Computed values

r²SCAN run on tetragonal BaPtIn₂Ge [I4mm, #107] finished: real part of the dielectric constant at a wavelength of 633 nm = 1.2, imaginary part of the relative permittivity at 633 nm = 22
r²SCAN+rVV10 run on trigonal LiTi₃Se₆ [P3̄m1, #164] finished: Ti-3d N(E_F) per eV per Ti atom = 1.22, Se-4p N(E_F) per eV per Se atom = 0.10
r²SCAN+rVV10 run on monoclinic C₇H₃CdNO₄ [P2₁/c, #14] finished: hole effective mass along b = 3.0 m0, hole effective mass at 8 degrees from the crystallographic a direction = 6.5 m0, hole effective mass at 8° from the normal to the ab plane = 35 m0
r²SCAN run on tetragonal CeNi₉Ge₄ [I4/mcm, #140] finished: Ce-5d N(E_F) per eV per Ce atom = 0.70, Ce-4f N(E_F) per eV per Ce atom = 1.11, Ni-3d N(E_F) per eV per Ni atom = 0.84, Ge-4s N(E_F) per eV per Ge atom = 0.055, Ge-4p N(E_F) per eV per Ge atom = 0.43
r²SCAN run on monoclinic ScGa₂AlO₆ [C2/c, #15] finished: 46 component of the elastic stiffness tensor in Voigt notation = 17.8 GPa
r²SCAN run on rhombohedral Na₃Cr₃SnSe₈ [R3̄m, #166] finished: shortest Cr–Se bond length = 2.57 Å, shortest Sn–Se bond length = 2.69 Å, shortest Na–Se bond length = 2.99 Å
r²SCAN shifted to the HSE06 gap run on trigonal BaNbAsO₆ [P312, #149] finished: lowest photon energy with direct absorption coefficient α_dir ≥ 1 μm⁻¹ = 4.56 eV, calculated excess of the optical onset over the energy gap = 0.84 eV, lowest photon energy with direct absorption coefficient α_dir ≥ 10 μm⁻¹ = 5.04 eV, coefficient of direct absorption for 589 nm light = 0.00 per μm, ideal PCE at 0.5 μm absorber thickness (direct transitions only) = 0.0 %
r²SCAN run on CsRb2NpF6 [C2/m] finished: magnetic moment on the neptunium atom = 3.43 μ_B
r²SCAN+rVV10 run on monoclinic C₁₄H₁₂MnN₆O₆ [P2₁/c, #14] finished: average spin moment per Mn atom including induced moments = 5 μ_B
r²SCAN run on orthorhombic Sc₄Al₃Ge [Pmm2, #25] finished: V_zz(Ge) = -2.43 ×10²¹ V/m², asymmetry parameter of the electric field gradient at Ge = 0.30, absolute value of eQV_zz/h at the germanium nucleus = 11.5 MHz, max. NQR freq. (Ge) = 1.91 MHz
HSE run on Hg5O4Cl2 [Ibam] finished: calculated band gap E_g = 1.4 eV
r²SCAN run on rhombohedral Na₆InF₁₂ [R3̄, #148] finished: formation energy per atom = -2.5 eV atom⁻¹